{"formula": "Cr₃CoP₄", "sg": "Pm", "xc": "r2SCAN", "m(Co) [μB]": 0.58}
{"formula": "La₂PuO₆", "sg": "Immm", "xc": "r2SCAN+U", "m(Pu) [μB]": 2.32}
{"formula": "Na₂Li₂RhO₄", "sg": "C2/m", "xc": "r2SCAN", "m(Rh) [μB]": 0.54}
{"formula": "Sc₄ZrPd₅", "sg": "P4/mmm", "xc": "r2SCAN", "m(Zr) [μB]": 0.36}
{"formula": "barium vanadium trisulfide", "sg": "Pnma", "xc": "r2SCAN", "m(V) [μB]": 0.91}
{"formula": "YCr₂Fe₂", "sg": "I4/mmm", "xc": "r2SCAN", "m(Y) [μB]": 0.09, "m(Cr) [μB]": 2.35, "m(Fe) [μB]": -2.17}
{"formula": "cubic perovskite CsEuF₃", "xc": "r2SCAN", "m(Eu) [μB]": 6.72}
{"formula": "TaNi3S4", "sg": "P-43m", "xc": "r2SCAN", "m(Ni) [μB]": 0.82, "m(S) [μB]": 0.11}
{"formula": "Ti₆MnGe₂", "sg": "P-62m", "xc": "r2SCAN", "m(Mn) [μB]": 1.89}
{"formula": "MnPt₆Al", "sg": "P4/mmm", "xc": "r2SCAN", "m(Mn) [μB]": 4.08}
{"formula": "NaCuZr₂F₁₁", "sg": "P-1", "xc": "r2SCAN+U", "m(Cu) [μB]": 0.83}
{"formula": "CuIrTeO₆", "sg": "C2/c", "xc": "r2SCAN+U", "m(Cu) [μB]": 0.69, "m(Ir) [μB]": 0.48}